Computed values

GaN(000-1) surface with hydrogen adatoms, neutral Y atom on Ga's site, 0.75 ML H coverage, 1.05 nm² surface cell by HSE06-D3(BJ)//r2SCAN+rVV10 (remark: r2SCAN+rVV10 missed its lab check; includes a rearrangement of the surface) -> segregation energy from layer 6 to layer 4, negative if favorable -0.24 eV